First-principles data

Calculations on orthorhombic CrAsSe in Pca2₁, orthorhombic (AFM ↑↓↑↓) with DFT (r2SCAN) yield a net spin moment of 0.00 μ_B/atom.
Calculations on Mg2Zn4Se5Te in Cm (-1% biaxial strain in the (100) plane) with evGW@r2SCAN yield a computed band-gap energy of 2.78 eV.
Calculations on tetragonal HfCr₃N₂ in P4mm, tetragonal with PET-OMat-S (machine-learned potential) (remark: without LO-TO splitting) yield a top zone-centre optical mode of 688 cm^-1.
Calculations on tetragonal MoRu₄Al₃ in P4/mmm, tetragonal with DFT-PBEsol yield a bulk modulus K of 245 GPa.
With DFT-PBEsol, we obtain for MgFePd6 in P4/mmm a bulk modulus K of 172 GPa.
With TASK, we obtain for B4SbAsP2 in Pm (+4.5% shear strain between [010] and [001]) a directionally averaged hole effective mass (harmonic mean) of 0.280 m_e.
Calculations on tetragonal K₅AuO₂Se in P4/mmm, tetragonal with DFT (r2SCAN) yield a Hill shear modulus of 12.81 GPa, an E_Hill of 33.23 GPa, an elastic stiffness constant C11 of 51.00 GPa, an elastic stiffness constant C12 of 8.04 GPa and an elastic stiffness constant C13 of 15.18 GPa.
With PET-OMat-S (machine-learned potential), we obtain for orthorhombic RhIn₂ in Pnma, orthorhombic (remark: doubtful: it relaxed to a cell whose proportions differ from the given one's by over 8%) a V/N of 20.1 Å³/atom.
With DFT-PBEsol, we obtain for tetragonal LuCu₂O₄ in I4₁/a, tetragonal (uniaxial ε_[001] = +2%, ε⊥ = 0) an electronic density of states near the Fermi level (within about 0.4 eV) of 0.409 states/eV per atom, a spin polarization ratio near the Fermi energy of 26.87 %, a largest single-site spin moment (m_max) of 0.220 μB, a strain-induced change in total energy of 4.670 meV per atom and a uniaxial stress (tension positive) of 7.411 GPa.
With PET-OMat-S (machine-learned potential), we obtain for tetragonal SrCrS₂ in P4/nmm, tetragonal an elastic stiffness constant C11 of 21.46 GPa, an elastic stiffness constant C12 of 123.0 GPa, an elastic stiffness constant C13 of 29.17 GPa, an elastic stiffness constant C33 of 88.86 GPa and an elastic stiffness constant C44 of 9.52 GPa.
With DFT-PBEsol, we obtain for CaScZn2Ge2 in P-3m1 an electronic density of states near the Fermi level (within about 0.2 eV) of 0.364 states/eV per atom.
With DFT-PBEsol, we obtain for tetragonal Rh₄Zn₃As in I4/mmm, tetragonal an enthalpy of formation of -0.45 eV per atom.
Calculations on Al7PN2Sb4 in R3m with hybrid DFT (HSE06) yield a computed band-gap energy of 0.00 eV.
With DFT-PBEsol, we obtain for monoclinic Ba₂Mg₂Sb₃ in C2/m, monoclinic (+0.5% uniaxial deformation along [001]) a strain-induced change in total energy of 0.149 meV per atom and a uniaxial stress (tension positive) of 0.306 GPa.
Calculations on tetragonal Re₃Pt₁₂Cu in P4/mmm, tetragonal with DFT-PBEsol yield an electronic density of states near the Fermi level (within about 0.4 eV) of 1.139 states/eV per atom.
With DFT-PBEsol, we obtain for orthorhombic Y₂ScAlN₄ in Pmmm, orthorhombic a V/N of 12.4 Å³/atom.